Crystal  Space group  Theory  Mean phonon frequency (As) [cm-1]  Mean phonon frequency (S) [cm-1]
monoclinic AsS$_{2}$  No. 5  r2SCAN+rVV10  162  237